- ferroelectric orthorhombic hafnia, F–H defect pair (F(O)–H(i)), in its lowest form at each charge: HSE06 (remark: not checked against measurements) E(0/2−) - E_VBM 5.35 eV, pressure coefficient of the (0/-2) transition level relative to the valence band maximum 13 meV/GPa, rate of change with pressure of E_C − E_T for the (0/-2) level -5 meV/GPa